First-principles data

formula; space group; system; theory; remark; result
Ag2CuSn; Pmmn; -; SCAN; -; D(E) averaged from about 0.4 eV below to about 0.4 eV above EF 0.266 states/eV per atom
trigonal Zr2TiS6; P-3m1; point defect N_S (site 2 of 3), sublattice concentration 1/24; LDA; -; computed HOMO-LUMO gap 0.000 eV
Cs2CaZn2S4; C2/m; -; HSE06; -; volume 27.0 Å³/atom
hexagonal Y2Ni2Te; P-6m2; -; MS1; doubtful: it includes the strain energy of another functional's geometry; E_f -0.81 eV/atom
cubic WZn6; Fm-3m; neutral point defect Zn_W, in the zinc-rich limit, using a cell of 28 atoms; r²SCAN; -; E_form 1.41 eV
orthorhombic MgY3Ir2RhZn2 (010) surface; Amm2; 18.5 Å thick; PET-MAD-S 1.6 (machine-learned potential); -; surface formation energy 1.55 J/m2
hexagonal Nb3V2N5; P-6m2; neutral point defect Vac_Nb (site 1 of 2), supercell of 40 atoms; HSE06; -; D(E) averaged from about 0.4 eV below to about 0.4 eV above EF 0.141 states/eV per atom
BaRh2Zn; R3m; (11-20) surface, 8.7 Å film; HSE06; -; workfunction 3.11 eV